First-principles data

According to r²SCAN+rVV10, XeF2/GaN(0001) with OH and H2O on the top-layer Ga atoms in a 3:1 ratio (molecular adsorbate, areal density 0.95 nm⁻²) (remark: the slab has an unscreened polarization field; the surface is metastable, as it has a lower form; at best metastable, as a reacted form is lower in r2SCAN+rVV10) has a shortest O-H···F hydrogen bond length, from surface H to acceptor F of 2.03 Å and a largest-magnitude change in Xe-F bond length on adsorption (signed) of 0.019 Å.